We ran r2SCAN on HSE06 geometries on interstitial Co in 4H-SiC [P63mc] (4H polytype, charge +1, spin 1, about C3v symmetry, nucleus: C with 4 Si at 1.89 to 1.95 Å and 1 Co at 2.29 Å, 2.29 Å from the atom with the most spin, mean of 3 alike) (remark: in a test radical the isotropic part was over 25% off the all-electron value) and found that its isotropic HFCC for ¹³C is 22.7 MHz and its b(¹³C) (where A∥ = a + 2b) is 3.52 MHz. We ran DD-PBE0 on HSE06 geometries on C on O's site in MgO [Fm-3m] (charge -1, spin 1/2, about D3d symmetry, nucleus: C with 6 Mg at 2.11 Å, part of the defect and with the most spin) and found that its isotropic HFCC for ¹³C is 12.8 MHz, its b(¹³C) (where A∥ = a + 2b) is 61.2 MHz and its net unpaired spin inside the atomic Voronoi polyhedron is 0.704 electrons. We ran r2SCAN on HSE06 geometries on a C–C defect pair (C_O–C_O) in low quartz (silicon(IV) oxide) (charge +1, spin 1/2, about C1 symmetry, nucleus: C with 1 C at 1.30 Å and 2 Si at 1.82 to 1.88 Å, part of the defect, 1.3 Å from the atom with the most spin) (remark: this charge is never the stable one; in a test radical the isotropic part was over 25% off the all-electron value) and found that its isotropic HFCC for ¹³C is -4.11 MHz and its b(¹³C) (where A∥ = a + 2b) is 24.4 MHz. When an As–vacancy defect pair (As_C–Va_C) in cubic diamond (carbon) (charge +1, spin 1, about D3d symmetry, nucleus: C with 4 C at 1.54 to 1.56 Å, 2.46 Å from the atom with the most spin, mean of 6 alike) is calculated with DFT-HSE06, the isotropic HFCC for ¹³C is 3.60 MHz, the b(¹³C) (where A∥ = a + 2b) is 1.20 MHz, the net unpaired spin inside the atomic Voronoi polyhedron is 0.016 electrons, the local s-channel spin population (PAW-sphere projection) is 0.001 electrons and the Np↑ − Np↓ in the atom's PAW sphere is 0.012 electrons.